Calculated properties

Ba3Hf3O6(BO3)2 (P-62m) by r²SCAN => crystallographic density Dx 6.77 g/cc, energy above the convex hull of competing phases 19 meV atom⁻¹, cohesive energy 7.00 eV atom⁻¹
Sn2IrY3 (Pnma) by r²SCAN => crystallographic density Dx 7.36 g/cc, energy above the convex hull of competing phases 3 meV atom⁻¹, cohesive energy 5.22 eV atom⁻¹, electronic density of states at the Fermi level N(EF) 0.42 per eV per atom
Zn4PNCl2 (I-42m) by r²SCAN+rVV10 => crystallographic density Dx 4.23 g/cc, energy above the convex hull of competing phases 106 meV atom⁻¹, cohesive energy 2.84 eV atom⁻¹
LiCrTe2 (P-3m1) by r²SCAN => crystallographic density Dx 5.54 g/cc, energy above the convex hull of competing phases -18 meV atom⁻¹, cohesive energy 3.15 eV atom⁻¹
Zr3MgLi4N6 (P3m1) by r²SCAN => crystallographic density Dx 4.45 g/cc, energy above the convex hull of competing phases 62 meV atom⁻¹, cohesive energy 5.18 eV atom⁻¹
silicon(IV) sulfide (C2/c) by r²SCAN+rVV10 => crystallographic density Dx 2.20 g/cc, cohesive energy 4.41 eV atom⁻¹; vs lab value: SiS2 (Ibam): cohesive energy 4.21 eV per atom (heats of formation); SiS2 (orthorhombic, Ibam): density 2.02 g/cm³
CoSc2O4 (P4122) by r²SCAN+U => crystallographic density Dx 4.25 g/cc, energy above the convex hull of competing phases 75 meV atom⁻¹
ZrHfSc10Mg5Te21Se3 (P3m1), treated as non-magnetic by r²SCAN+rVV10 => crystallographic density Dx 4.96 g/cc, cohesive energy 4.33 eV atom⁻¹
CoBe (Pm-3m) by r²SCAN => crystallographic density Dx 6.62 g/cc, cohesive energy 4.44 eV atom⁻¹, electronic density of states at the Fermi level N(EF) 0.848 per eV per atom; vs lab value: density 6.307 g/cm³ (X-ray density)
ScZnCsS3 (Cmcm) by r²SCAN+rVV10 => crystallographic density Dx 3.82 g/cc, cohesive energy 4.34 eV atom⁻¹
HfCoLa2O6 (P2_1/c) by r²SCAN+U => crystallographic density Dx 7.65 g/cc, energy above the convex hull of competing phases 2 meV atom⁻¹
GaHf3C2 (P6_3/mmc) by r²SCAN => crystallographic density Dx 11.63 g/cc, energy above the convex hull of competing phases 8 meV atom⁻¹, cohesive energy 7.14 eV atom⁻¹, electronic density of states at the Fermi level N(EF) 0.20 per eV per atom
ZrCaBa2H2O4 (P4/mmm) by r²SCAN => crystallographic density Dx 5.01 g/cc, energy above the convex hull of competing phases 59 meV atom⁻¹, cohesive energy 5.36 eV atom⁻¹
BaSr5V2O8(AsO4)2 (P-1) by r²SCAN => crystallographic density Dx 4.84 g/cc, energy above the convex hull of competing phases 3 meV atom⁻¹, cohesive energy 5.57 eV atom⁻¹
Ti2Zr2N3 (R-3m) by r²SCAN => crystallographic density Dx 6.17 g/cc, energy above the convex hull of competing phases 63 meV atom⁻¹, cohesive energy 6.71 eV atom⁻¹, electronic density of states at the Fermi level N(EF) 0.40 per eV per atom
thallous tungstate (C2/m) by r²SCAN+rVV10 => crystallographic density Dx 8.23 g/cc, energy above the convex hull of competing phases 9 meV atom⁻¹, cohesive energy 5.23 eV atom⁻¹; vs lab value: Tl2WO4 (hexagonal): density 7.854 g/cm³
tungsten monophosphide (P-6m2) by r²SCAN => crystallographic density Dx 12.34 g/cc, energy above the convex hull of competing phases -94 meV atom⁻¹, cohesive energy 6.10 eV atom⁻¹, electronic density of states at the Fermi level N(EF) 0.36 per eV per atom; vs lab value: WP (MnP-type, Pnma): density 12.3 g/cm³
Al3CsSb2Te2 (I-4m2) by r²SCAN+rVV10 => crystallographic density Dx 4.50 g/cc, energy above the convex hull of competing phases 32 meV atom⁻¹, cohesive energy 3.40 eV atom⁻¹
diyttrium triselenide (P-3m1) by r²SCAN+rVV10 => crystallographic density Dx 4.82 g/cc, energy above the convex hull of competing phases 83 meV atom⁻¹, cohesive energy 5.46 eV atom⁻¹; vs lab value: Y2Se3 (Fddd): density 5.13 g/cm³
MoOsN4H2 (Pm) by r²SCAN+rVV10 => crystallographic density Dx 7.97 g/cc, cohesive energy 4.93 eV atom⁻¹, electronic density of states at the Fermi level N(EF) 0.077 per eV per atom
Ca2Li2SbAs (Pmc2_1) by r²SCAN+rVV10 => crystallographic density Dx 3.60 g/cc, energy above the convex hull of competing phases 18 meV atom⁻¹, cohesive energy 3.41 eV atom⁻¹
V2Bi24O41 (P222) by r²SCAN => crystallographic density Dx 8.81 g/cc, energy above the convex hull of competing phases -9 meV atom⁻¹, cohesive energy 4.14 eV atom⁻¹
Ta2BC (Cmcm) by GGA-PBEsol => crystallographic density Dx 14.29 g/cc, energy above the convex hull of competing phases 34 meV atom⁻¹, electronic density of states at the Fermi level N(EF) 0.33 per eV per atom
CsRbGa2O7B2 (C222_1) by r²SCAN => crystallographic density Dx 3.39 g/cc, energy above the convex hull of competing phases 40 meV atom⁻¹, cohesive energy 5.32 eV atom⁻¹